crystal  symmetry  case  method  remark  result
pristine W(110)  -  reaction Ta(NtBu)(NMe2)3 → Ta(NtBu)(NMe2)2* + NMe2* (Ta(NtBu)(NMe2)3 = (tert-butylimido)tris(dimethylamido)tantalum) at a full inhibitor layer of butanethiol (bound by BuSH → C4H9* + S* + ½ H2; 2.7 per nm²), 10 Pa gas pressure, 1.48 nm² cell  transition-state theory on rev-vdW-DF2//r2SCAN+rVV10  not checked against measurements; the inhibitors move aside, over an unknown barrier; with estimated vibrations  log10 of the rate constant of the reaction from the adsorbed state in s⁻¹ (250 °C) -1.3
Al3Sc (scandium trialuminide)  Pm-3m  (2 1 0) surface, outer planes as cut: Al2/AlSc/Al2/AlSc at depths of 0.0/0.9/1.8/2.7 Å  rev-vdW-DF2  not checked against measurements  surface energy (at mid-range chemical potentials) 1.64 J/m²; surface energy (Al-poor limit) 1.74 J/m²; surface energy (Al-rich limit) 1.55 J/m²
an O vacancy with added H and F near the interface of amorphous HfO2 on amorphous In3GaZn2O8  -  0.5 Å into the amorphous In3GaZn2O8 from interface 1  HISS  one site in one model; a lower structure may be missing; not checked against measurements  binding energy (positive if bound) relative to a free H atom and a free F atom (charge +2 before and after) 8.74 eV; binding energy (positive if bound) relative to a free H atom and a free F atom (Fermi level at the VBM of amorphous In3GaZn2O8) 8.74 eV; binding energy (positive if bound) relative to a free H atom and a free F atom (Fermi level at mid-gap of amorphous In3GaZn2O8) 8.74 eV
(0001)-oriented β-Si3N4 covered by NH2 and NH species at respective areal densities of 6.0 and 6.0 per nm²  -  etch step (*N)2(*NH)Si(OCH3) + H2O(g) → (*N)2Si(OCH3)(OH)···*NH2 (H2O adding across the Si-N back bond (to *NH)), simulation cell of 1.50 nm²  RPBE//r2SCAN+rVV10  r2SCAN+rVV10 missed its lab check on barriers  activation barrier (from the adsorbed state) 2.26 eV; transition-state energy (relative to the separated reactants) 2.14 eV; reverse barrier 0.58 eV
gaseous TiF3(NH3)  -  name: amminetrifluorotitanium  CCSD(T)//ωB97X-D3(BJ)  not checked against measurements; a ground state's spin is unsure  adiabatic electron affinity (the anion is in loosely held pieces) 0.14 eV; anion vertical detachment energy (the anion is in loosely held pieces) 1.45 eV
4H-silicon carbide  -  (B_C–F_i) defect complex, 4H polytype, charge +1, spin 1/2, on the quasi-cubic site of C, about Cs symmetry, nucleus: F with 1 B at 1.43 Å and 1 Si at 1.68 Å, part of the defect, 1.43 Å from the atom with the most spin  PBEsol on HSE06 geometries  -  net spin on the atom (in its Voronoi cell) 0.042 electrons
bare Mo(110) surface  -  O atom (bonded to H and S) of intact adsorbed MeSO3H, surface coverage 0.89 nm⁻²  RPBE ΔSCF on r2SCAN+rVV10 geometries  not checked against measurements; at best metastable, as a reacted form is lower  core-level O 1s binding-energy shift (relative to O bonded to H and S in gaseous MeSO3H, after adding the adsorbate-free surface's work function) -1.96 eV
gaseous ZrF4(C2H4)  -  name: (ethylene)tetrafluorozirconium  B2GP-PLYP-D3(BJ)//ωB97X-D3(BJ)  not checked against measurements  vertical ionization energy 11.66 eV; adiabatic ionization energy (the cation is in loosely held pieces) 10.18 eV; adiabatic electron affinity 1.15 eV; anion vertical detachment energy 2.59 eV
SrF2(111) slab  -  reaction Sr* + F* + H(Me2amd)(g) → Sr(Me2amd)* + HF(g) (Me2amd = N,N'-dimethylacetamidinate) at a top Sr atom (originally bonded to 7 F), surface area of 1.29 nm² per cell  ωB97M-V//r2SCAN+rVV10  not checked against measurements  reaction energy of the ligand's uptake 1.39 eV
amorphous gallium zinc oxide with an atomic Ga:Zn ratio of 1:1  -  Zn atom (bonded to 4 O; 2.49 Å from the defect) at interstitial H (charge +1; as a hydroxyl; nearest metals Zn at 2.3 Å, Zn at 2.4 Å, Zn at 2.5 Å, Zn at 2.8 Å and Zn at 3.2 Å)  DFT (r2SCAN)  not checked against measurements; a learned potential made the glass; without the cell's charged background, about 0.2 eV higher per unit of positive charge; with the core hole its sign may differ  initial-state Zn 1s binding-energy shift (relative to its element's mean in the defect-free film) 0.15 eV; initial-state Zn 1s binding-energy shift (relative to the same atom without the defect) 0.48 eV
polar Pca2₁ ZrO2 with cation-site fractions of 12.5% Y and 12.5% Ta  -  stress-free, single Zr24Y4Ta4O64 special quasirandom structure, lowest-barrier path found without constraints for polarization reversal in 32 formula units  r2SCAN+rVV10  not checked against measurements  switching barrier 17.8 meV per formula unit
pristine Ru(0001)  -  tricarbonyl(2,3-dimethylbutadiene)ruthenium adsorbed on a full inhibitor layer of acetic acid (bound by AcOH → C2H3O2* + ½ H2; 7.6 per nm²), less one molecule per cell,, A = 1.57 nm² per cell  transition-state theory on optB88-vdW//r2SCAN+rVV10  not checked against measurements; with estimated vibrations  log10 of the rate constant of molecular desorption in s⁻¹ (150 °C) 12.1
Si2Cl6 adsorbed on Si-terminated Mo3Si(110)  -  -  rev-vdW-DF2  -  shortest bond from adsorbate Cl to surface Mo 2.80 Å; longest Cl-Si bond length within the adsorbate 2.09 Å; Si-Si bond length within the adsorbate 2.35 Å
gas-phase dissociative ionization e⁻ + Si(NMe2)3(OiPr) → Si(NMe2)3⁺ + OiPr + 2 e⁻  -  -  B2GP-PLYP-D3(BJ)//ωB97X-D3(BJ)  not checked against measurements  thermochemical threshold energy at 0 K 10.09 eV
(010) surface of NiSi (indexed in Pnma with b as the shortest axis), initially clean, following adsorption of 0.9 chlorine atoms per nm²  -  reaction 1/2 Cl2(g) → Cl(surface), surface area of 1.13 nm² per cell  rev-vdW-DF2//r2SCAN+rVV10  not checked against measurements; the starting surface has a lower form  mean reaction energy (from zero up to this coverage) -2.34 eV
zinc-blende indium phosphide  F-43m  Cl_P, charge +2, atom: P with 4 In at 2.51 to 2.59 Å, 4.2 Å from the defect  PBEsol ΔSCF on r2SCAN geometries  such values missed their lab check, which had only other elements; one k-point can split like atoms by about 0.3 eV  core-level P 2p binding-energy shift (relative to the perfect crystal) 0.53 eV
wurtzite AlN alloyed with Ca and Ta at 16.7% and 8.33% of the cation sites, respectively  -  0 GPa, Al36Ca8Ta4N48 quasirandom supercell, single configuration  r2SCAN+rVV10  -  effective coordination number of N 3.5; mean bond length of N 1.923 Å
CoAl (cobalt aluminide)  Pm-3m  random substitution of aluminum by cobalt, 24% of Al sites or 11.8 defects per 100 total sites, initial magnetic moments parallel  DFT-PBEsol  -  mean size of an atom's magnetic moment 0.46 μB; largest size of an atom's magnetic moment 1.77 μB
reaction Ti(N(CH3)2)CpN* → TiCpN* + N(CH3)2* on N/Ti-terminated TiN(100)  -  -  rev-vdW-DF2  -  Ti-N distance in the transition state (breaking bond) 3.19 Å; magnitude of the transition state's imaginary frequency (rigid slab) 84 cm-1; net Bader charge on the adsorbate in the transition state -0.76 e; zero-point correction to the forward barrier -0.06 eV
Br substituting for one Zr atom at a depth of 4.6 Å in Si-terminated ZrSi2(021)  -  axes c < a < b, Br relaxes off the site  rev-vdW-DF2  this method missed its lab check on pure metals; a host atom moved far off its site  substitution energy (Br taken from gaseous HBr minus ½ H2, Zr returned to solid Zr) 5.19 eV
initially bare Si(100), with buckled dimers (p(2×2)), after adsorbing 8.5 Br per nm²  -  1.18 nm² cell  rev-vdW-DF2//r2SCAN+rVV10  a rebuilt layer, which a real surface needn't reach; r2SCAN+rVV10 missed its lab check on level shifts  shift of the vacuum level from the unmodified surface (against the potential deep in the slab) 0.46 eV
the aqueous equilibrium [Pd(H2O)4]²⁺ + C3H3N2⁻ ⇌ [Pd(C3H4N2)(OH)(H2O)2]⁺ + H2O  -  ligand, in any protonation state: imidazole  r2SCAN-D4/SMD//B3LYP-D4 with 12 explicit outer waters  the same calculation in ωB97M-V/SMD missed its lab check; the method's mean absolute error on like measurements is 1.9 log units; a structure keeps a stray imaginary mode  log10 of the binding constant at 25 °C 23.0
fluorinated m-HfO2(-111), F areal density 18.3 × 10¹⁴ cm⁻²  -  reaction Hf* + 4 F* + 2 Hdmae(g) → Hf vacancy + HfF2(dmae)2(g) + 2 HF(g) (dmae = 2-dimethylaminoethoxide) at a top Hf atom (originally bonded to already come out onto the surface, 6.3 Å from its site, and has 6 F), surface: rebuilt, cell area: 1.31 nm²  HSE06-D3(BJ)//r2SCAN+rVV10  r2SCAN+rVV10 missed its lab check on which materials etch; the last uptake includes an O atom's return to its site; the surface has many rebuilt forms, and lower ones may exist; the surface is metastable, as it has a lower form  overall reaction energy per atom removed 2.36 eV
activated complex through which NH3 oxidatively adds to RhH(CO)3 in the gas phase to yield RhH2(NH2)(CO)3  -  singlet reaction channel  ωB97X-D3(BJ)  -  magnitude of the imaginary frequency 1106 cm-1; total Hirshfeld charge on the first reactant's atoms 0.16 e